Simulation summary

CH2CCH adsorbed on Al-terminated NiAl(100) was studied in rev-vdW-DF2 (remark: this method missed its lab check), where its E_f (vs. CH4(g), H2(g)) equals 2.22 eV.
Within hybrid DFT (HSE06), Ga_Al–Si_Al in corundum (alumina) (most stable configuration of each charge state) (remark: not checked against measurements) is found to have a lowest eigenvalue of the elastic dipole tensor in charge state -1, with the Fermi level at the VBM (positive for lattice expansion) of 8.1 eV, an intermediate principal value of the force dipole tensor (elastic dipole, positive for dilation of the crystal) in the -1 charge state, E_F at the valence band top of 24.1 eV and a highest principal component of the elastic dipole tensor, P_max (charge state -1, Fermi level at the valence band maximum, positive for expansion of the host) of 24.1 eV.
Sr_Zr–Ti_Zr in baddeleyite (zirconia) (charge -2, atom: Ti with 6 O at 1.78 to 2.19 Å, part of the defect) was studied in HSE06 ΔSCF on r2SCAN geometries (remark: such values missed their lab check, which had only other elements), where its Ti 2p core-level shift with respect to Ti_Zr in the 0 charge state equals -0.60 eV.
Within RPBE, diffusion of Zr-site Pt via Zr vacancies in rock-salt zirconium nitride (path: the lowest for long-range travel) (remark: not checked against measurements) is found to have a migration energy of 3.01 eV, a migration volume (positive if pressure raises the barrier) of 4.1 Å^3, a lowest slope of migration energy vs. tensile biaxial strain in the (001) plane among hop orientations of -131 meV/%, a strain derivative of the migration barrier for biaxial strain in the (001) plane (tensile positive), maximum over orientations of -72 meV/%, a minimum strain derivative of the migration barrier over orientations, uniaxial stress along [100] (tensile strain positive) of -57 meV/% and a (∂E_m/∂ε)_max over orientations, uniaxial stress along [100], tension positive of -8 meV/%.
Si_Al–V_N in aluminum nitride (total magnetization (μB): 1 for q = -1, 0 for q = -2, metastable minimum for q = -1) was studied in HISS (remark: one charge is never the lowest (negative U); such values missed their lab check), where its E_em^vert (e⁻ capture, initial q = -1) equals 0.49 eV, its E_opt (vertical), electron photoionization to the conduction band from charge -2 equals 2.77 eV, its E_em for hole capture at q = -2 (vertical, if radiative) equals 3.85 eV and its vertical optical ionization energy, hole to the valence band, initial charge state -1 equals 6.13 eV.
Within HSE06 on r2SCAN+rVV10 geometries, a nonpolar o-phase (Pbcn) HfO2 (010) film with 6 layers of metal ions and vacuum on both sides (hkl in the 4.9 × 5.7 × 5.2 Å cell setting, 2 H2O/25 Å² adsorbed on each face) (remark: not checked against measurements) is found to have a polymorph energy of the bulk from which the slab was cut, measured from the monoclinic (P21/c) bulk of 65.5 meV per cation.
Within HSE06 on r2SCAN geometries, the 108 O atoms in indium gallium oxide (amorphous, 1 In per 5 Ga) (undefected host, quenched structure no. 4) (remark: such values missed their lab check; a learned potential made the glass) is found to have an average absolute nuclear quadrupole coupling constant C_Q of ¹⁷O across all sites of 4.99 MHz, a mean abs(C_Q) of ¹⁷O (4 sites, O–metal CN = 2) of 6.15 MHz, a mean abs(C_Q) of ¹⁷O (91 sites, O–metal CN = 3) of 5.27 MHz and a mean abs(C_Q) of ¹⁷O (13 sites, O–metal CN = 4) of 2.64 MHz.
rutile GeO2:Sb (P42/mnm) with Sb_Ge on 4.17% of Ge sites, 1.5×10²¹ cm⁻³ (periodic neutral impurities, r2SCAN lattice of the undoped host, spin-orbit coupling neglected) was studied in LAK on r2SCAN geometries (remark: the same calculation in HSE06 missed its lab check), where its rigid-band blue shift of the absorption edge of the undoped host at the same electron density equals 1.502 eV, its m*_e,opt of the undoped host in the RBA at matched carrier density equals 0.490 mₑ and its unscreened plasma energy of the undoped host in the rigid-band approximation at the same electron concentration equals 2.05 eV.